tetragonal Ca24AuHf3O32 in #123
functional: r2SCAN meta-GGA
remark: the magnetic order is undecided
net magnetic moment: 0.02 μB/atom

orthorhombic Zn3V2O8 in #64
functional: r2SCAN meta-GGA
density: 4.91 g/cm³
energy above competing phases: 0 meV/atom
cohesive energy: 4.96 eV/atom
experimental value: density 5000 kg/m³

tetragonal TlNiS in #88
functional: r²SCAN+rVV10
mean surface energy of the equilibrium shape: 0.431 J/m²
share of the equilibrium shape on its main form of face: 27 %
flatness of the equilibrium shape: 1.49
elongation of the equilibrium shape: 1
sphericity of the equilibrium shape: 0.92
formation energy of a 5 nm particle: -0.264 eV per atom

Bi2TeS2 in R3m
functional: HSE06 hybrid DFT
calculated least direct gap: 1.00 eV

tetragonal Ta3B2 in #127, (110) surface
functional: DFT (PBEsol)
surface energy: 3.69 J/m2

orthorhombic Ho4O4S3 in #38
functional: HSE06 hybrid DFT
remark: 4f levels left out
calculated least direct gap: 3.02 eV

tetragonal TiMo7 in #123, (113) surface
functional: r2SCAN meta-GGA
surface energy: 3.19 J/m2

Zr4BN in Imma, (211) surface
functional: r2SCAN meta-GGA
surface energy: 2.02 J/m2